First-principles data

Task: estimate the rev-vdW-DF2 result for the band of the Ga-N stretch of NH2 bonded to Ga (one mode per cell) at the reacting site after the step N-H* + SiMe3(NMe2) → N-SiMe3* + HNMe2 on saturated GaN(10-10) with one Ga–NH2 bond per topmost Ga and one N–H bond per topmost N (cell area 1.0 nm²) (remark: the product may have lower forms).
Answer: average length of the stretching bonds 1.903 Å

Q: What does HSE06 on r2SCAN geometries give for a Ga atom (bonded to 5 O; to 4 O without the defect; 3.84 Å from the defect) at an O vacancy with one H 3.5 Å away (charge -1; as H on metal; the missing O was bonded to 1 In and 2 Ga; the metals nearest to the vacant site are In at 1.5 Å, Ga at 1.7 Å, In at 2.6 Å, Ga at 2.9 Å and Ga at 3.2 Å) in amorphous In-Ga-Zn oxide (In:Ga:Zn = 1:2:1) (remark: such values missed their lab check; a learned potential made the glass; metals trap two of the electrons, and in HSE06 such forms are almost never as stable as charge +1; the sign means little, as η is near 1)?
A: The C_Q(⁷¹Ga) is -11.9 MHz.

Task: estimate the r2SCAN+rVV10//rev-vdW-DF2 result for the reaction HCOOH* → CHOH* + O* on Rh(211) precovered with 9.4 CO per nm² (1.07 nm² cell) (remark: the same calculation in rev-vdW-DF2 missed its lab check on clean surfaces' barriers; the barrier may be too high, as the path starts above the reactants' lowest state; the slab's lower magnetic state isn't used).
Answer: intrinsic activation energy of the surface step, from the adsorbed reactant 1.96 eV, reverse activation energy relative to the separately adsorbed products 1.01 eV, saddle-point energy with respect to the gaseous reactant 0.94 eV and transition-state energy relative to that on the clean surface, both referenced to the gas phase 1.20 eV

Task: estimate the LDA result for layered hexagonal (held flat) AlN with In on 16.7% of the cation sites and La on 16.7% of the cation sites (stress-free, one quasi-random Al32In8La8N48 cell) (remark: not checked against measurements).
Answer: lattice parameter a 3.497 Å and c lattice parameter 4.557 Å

Task: estimate the DD-RSH-CAM result for Al-site Ce in Al7BN8 [Cm] (ordered alloy, Wyckoff position 4b, coordinated by 4 N at an average distance of 1.90 Å) (remark: not checked against measurements).
Answer: most positive stable charge state 2 e

Task: estimate the HSE06 on r2SCAN+rVV10 geometries result for Mg/W co-substituted ZrO2 (monoclinic, P21/c) with cation fractions of 6.25% and 6.25%, respectively (zero external stress, random alloy modelled by one Zr28Mg2W2O64 SQS) (remark: not checked against measurements).
Answer: E − E_Pca2_1 -54.8 meV per formula unit

Task: estimate the rev-vdW-DF2 on r2SCAN+rVV10 geometries result for one O2 molecule on a pristine isolated InSe monolayer (remark: r2SCAN+rVV10 missed its lab check on the few such cases measured; bonds of the sheet break open; one such state, which may not be the lowest).
Answer: energy change on dissociative chemisorption from the free gas -3.47 eV

Task: estimate the B2GP-PLYP-D3(BJ)//ωB97X-D3(BJ) result for the gas-phase DEA reaction SeCl(NiPr2) + e⁻ → Se(NiPr2) + Cl⁻ (remark: not checked against measurements).
Answer: thermochemical threshold E_th(0 K) -1.08 eV